crystal, space group, system, functional, remark, result
SnBiAsTe, "F-43m, #216", -, r2SCAN+rVV10, -, net moment 0.00 μB/atom
ordered Cs1.5Na0.5WO4, "Pmn21, #31", -, r2SCAN, -, density 5.18 g/cm³; energy above competing phases 21 meV/atom; cohesive energy 5.33 eV/atom
MgIn2O2Cl4, C2/m, "(001) surface, against: CdTe", "band alignment (HSE06, as a correction to r2SCAN+rVV10)", -, barrier for electrons from CdTe by HSE06 -0.11 eV; barrier for holes from CdTe by HSE06 3.2 eV; limiting barrier from CdTe by HSE06 -0.11 eV
Mn7Al10Bi2, "P4/nmm, #129", -, r2SCAN, the magnetic order is undecided, largest atomic moment 3.18 μB; magnetisation 0.00 T; size of the spin polarisation at Fermi level 0.0 %; lead of parallel spins over the best other order -44.2 meV per magnetic atom
ThP2, "P21/m, #11", -, r2SCAN+rVV10, -, net moment 0.00 μB/atom
cubic sodium tetraselenoantimonate, "I-43m, #217", -, HSE06, -, calculated least direct gap 1.93 eV
ThOTe, P4/nmm, (001) surface, r2SCAN+rVV10, -, electron affinity by the slab's functional 4.96 eV; ionisation energy by the slab's functional 5.56 eV
Er2TeS2, Immm, P on S's site, "r2SCAN+rVV10, against HSE06's band edges", 4f levels left out, "defect's deepest level, from the nearer band edge 0.67 eV; dopant's acceptor level above the valence-band top 0.67 eV"